DFT results

We ran HSE06-D3//r²SCAN+rVV10 on Cl₂ on the 2×1 reconstructed Si(100) surface terminated by one H per dimer atom (molecular adsorption, coverage 0.85 nm⁻²) (remark: not checked against measurements; at best metastable, as a reacted form is lower in r2SCAN+rVV10) and found that its energy of adsorption, negative when adsorption is favorable is -0.29 eV.

We ran rev-vdW-DF2//r²SCAN+rVV10 on NF₃ adsorbed on the α-cristobalite SiO₂ (101) surface with 2.4 OSiMe3 nm⁻² and 2.4 OH nm⁻² (molecular adsorption, coverage 0.61 nm⁻²) (remark: not checked against measurements; one of several forms of this termination; at best metastable, as a reacted form is lower in r2SCAN+rVV10) and found that its energy of adsorption, negative when adsorption is favorable is -0.19 eV.